| formula | symmetry | system | theory | result |
|---|---|---|---|---|
| Au7Ni2 | P-31m, No. 162 | -1.5% uniaxial strain along [1-100] | HSE06 | density of states within about 0.2 eV of the Fermi level 0.388 states/eV per atom; energy relative to the unstrained cell 1.384 meV/atom; uniaxial stress, positive in tension -1.730 GPa |
| LiCa2RuO6 | I4/m, No. 87 | -0.8% uniaxial strain along [110] | PBEsol | density of states within about 0.2 eV of the Fermi level 0.445 states/eV per atom; spin polarisation near the Fermi level 42.65 %; largest spin moment on one atom 0.385 μB; energy relative to the unstrained cell 0.251 meV/atom; uniaxial stress, positive in tension -0.999 GPa |
| TaNi | Pm-3m | on the lattice of TaCu | MS2 | density of states within about 0.2 eV of the Fermi level 1.207 states/eV per atom; spin polarisation near the Fermi level -0.43 %; largest spin moment on one atom 0.271 μB |
| Mo2GaC MAX phase | - | -1.6% uniaxial strain along [0001] | LDA+SOC | density of states within about 0.2 eV of the Fermi level 0.585 states/eV per atom |